Computed values

(100) germanium with a 2×1 dimer reconstruction and every dimer atom singly Cl-terminated, etch step (*Ge)2(*GeCl)GeCl + H2O(g) + H2O(g) → (*Ge)2(*GeCl)Ge(OH) + HCl(g) + H2O(g) (H2O replacing Cl, with a second H2O as the proton's relay), computational cell spanning 1.28 nm² in the surface plane / r²SCAN+rVV10 / E_coads(with ZPE) − E_coads(without ZPE) for both molecules before reaction 0.15 eV / zero-point energy correction to the reaction energy from separated reactants to separated products -0.06 eV
a-Si₃N₄ surface bearing 4.3 NH₂ groups and 4.3 NH groups per nm², reaction N-H* + MoCl5 → N-MoCl4* + HCl, cell footprint 1.16 nm² / HSE06-D3(BJ)//r²SCAN+rVV10 (remark: r2SCAN+rVV10 missed its lab check on barriers; includes a surface proton's move; its edge-sharing tetrahedra may be unusually reactive; one patch of a glass that a learned potential made; the slab has a lower form) / activation barrier from the adsorbed state 1.56 eV
vacancy-compensated Zn-doped Pca2₁ Hf₀.₅Zr₀.₅O₂, Zn on 3.12% of cation sites and vacancies on 1.56% of O sites, zero stress, single Zr₁₆Hf₁₅ZnO₆₃ SQS, homogeneous polarization switching via the tetragonal phase / DFT (PBEsol) (remark: not checked against measurements) / polarisation switching barrier 44.4 meV per formula unit / ΔE(reversed − initial), same dopant site occupancy 9.2 meV per formula unit / P_sp (half the switching charge along c) 50.1 μC/cm²
O-terminated TiN(111) (1 ML of O on the sites of the next N layer, with H on one third of the O atoms), C atom (in C5H9N2, which has no bond to the surface; bonded to H, C and N; one of 2 alike) of reacted 1,3-dimethylimidazol-2-ylidene (turned into C5H9N2 (with H from the slab, with no bond to the surface)), adsorbed at a surface density of 1.08 × 10¹⁴ per cm² / PBEsol ΔSCF on r²SCAN+rVV10 geometries (remark: its lab check passed, but had no case like this; an idealized termination; other products may be lower; the hole is probably overscreened in this small cell; a charge-transfer final state, so the main line may lie higher) / E_B(C 1s) (E_F = 0, calibrated to one experimental line) 286.57 eV